First-principles data

Formula; Symmetry; Theory; Remark; Magnetization M [Bohr magnetons per atom]
tetragonal Cu3GaS4; I-42m, no. 121; DFT-HSE06; -; 0.19
rhombohedral Ge5Te6; R-3m, no. 166; optB86b-vdW; -; 0.00
orthorhombic CsAgCO3; Ibca, no. 73; r2SCAN+rVV10; -; 0.00
HfZr4C4; P-1; DFT-r2SCAN; -; 0.00
monoclinic RbFeBP2O8(OH); P21/c, no. 14; r2SCAN+U; -; 0.00
rhombohedral NiCo3As3S5; R3, no. 146; DFT-r2SCAN; -; 0.17
orthorhombic Ba2YGaTe5; Cmc21, no. 36; DFT-r2SCAN; -; 0.00
tetragonal ErPd5Si; P4/mmm, no. 123; DFT-r2SCAN; 4f moments left out; 0.00
cubic barium calcium tungsten oxide; -; PBE0; -; 0.00
TlSe-type thallium indium sulfide; -; DFT-r2SCAN; -; 0.00
tetragonal BaPt2S3; P41212, no. 92; DFT-HSE06; -; 0.00
Mg2TeO5; Cmcm; DFT-r2SCAN; -; 0.00
triclinic Hg3Cd8OsTe12; P1, no. 1; r2SCAN+rVV10; -; 0.00
tetragonal NiAgIn4; P4/nbm, no. 125; DFT-r2SCAN; -; 0.00
rutile lead(IV) oxide; -; DFT-r2SCAN; -; 0.00
orthorhombic Pr3Ag4Sn4; Immm, no. 71; DFT-r2SCAN; 4f moments left out; 0.00
tetragonal NdScSi; I4/mmm, no. 139; DFT-r2SCAN; 4f moments left out; 0.33
monoclinic Al2SiTe; C2/m, no. 12; DFT-r2SCAN; -; 0.00
monoclinic Pb4MnSn11Te16; Cm, no. 8; r2SCAN+rVV10; -; 0.00
orthorhombic VRuP2; Pmc21, no. 26; DFT-r2SCAN; -; 0.00
Ga24Al7SbN32; P1; r2SCANh; -; 0.00
wolframite-type scandium orthotantalate; -; PBE0; -; 0.00
monoclinic NaGaP; C2/m, no. 12; DFT-PBEsol; -; 0.00
CsZr2Cl9; P2/c; r2SCAN+rVV10; -; 0.00
orthorhombic Sr3Ga2N4; Pnna, no. 52; DFT-HSE06; -; 0.00
monoclinic Ba8TaNb15O48; Cm, no. 8; r2SCANh; -; 0.00
Zr5Sn5O14; P1; r2SCAN+U+rVV10; -; 0.00
hexagonal Fe2BP3O12; P63/m, no. 176; r2SCAN+U; -; 0.00
Ca16YZr15O48; P-1; r2SCAN0; -; 0.01
Ag2HgGeTe2S2; C2; DFT-r2SCAN; -; 0.00
Sr3PdSb2; Pnma; DFT-r2SCAN; -; 0.00
rhombohedral BiAsTeSe2; R3m, no. 160; rev-vdW-DF2; -; 0.00